Simulation summary

AuAg2Zn (space group #139) (keeping the AuCu2Zn lattice) was studied in HSEsol, where its calculated band gap Eg equals 0.00 eV.
Within SevenNet-0 (machine-learned potential), SrSn3S4 (space group R-3m) is found to have a formation energy of -0.82 eV/atom.
NbNi2Si2 (space group #139) was studied in PET-OMat-S (machine-learned potential), where its single-crystal elastic constant C44 equals 89.92 GPa, its VRH Poisson's ratio equals 0.322, its polycrystalline longitudinal sound velocity equals 6.547 km s⁻¹, its transverse sound velocity vt of the polycrystalline aggregate equals 3.355 km s⁻¹ and its Debye temperature (elastic) equals 476.0 K.
BaCaMo4O8 (space group Amm2) was studied in optB86b-vdW+U, where its DOS near EF (about ±0.4 eV) equals 0.321 states/eV per atom.
Within WC, Ru2Ni (space group I4/mmm) is found to have an atomic volume of 12.6 Å³ per atom.
rock-salt NbC (space group Fm-3m) (-1% biaxial strain in the (110) plane) was studied in DFT-LDA, where its DOS near EF (about ±0.2 eV) equals 0.358 states/eV per atom, its mean Fermi speed equals 8.111 10⁵ m/s, its orientationally averaged unscreened plasma frequency equals 7.566 eV, its orientation-averaged ρλ product equals 7.085 10⁻¹⁶ Ω m², its elastic strain energy equals 4.586 meV atom⁻¹ and its mean in-plane stress (negative in compression) equals -6.697 GPa.
Within MACE-MPA-0 (machine-learned potential), Ga3PSb2 (space group I-4m2) is found to have a max. Γ phonon freq. (computed cell) of 314.1 cm^-1.
CaMgSn (space group P63mc) was studied in r2SCAN meta-GGA, where its calculated band gap Eg equals 0.00 eV.
Within BEEF-vdW, NiVF6 (space group #148) (remark: not the ground state) is found to have a DOS near EF (about ±0.2 eV) of 0.695 states/eV per atom, a spin polarization around the Fermi energy of 99.38 % and a largest single-site spin moment (m_max) of 1.704 μB.
Within r²SCAN+D4, Na2ZnSiTe4 (space group #82) is found to have a one-third of the trace of the high-frequency dielectric tensor of 5.859 and a polarization-averaged long-wavelength refractive index of 2.420.
Within DFT-LDA, ScLaRu2Sn2 (space group #99) is found to have an atomic volume of 22.1 Å³ per atom.
InGa4As4Bi (space group #44) was studied in SCAN (remark: doubtful: it includes the strain energy of another functional's geometry), where its formation energy equals -0.24 eV/atom.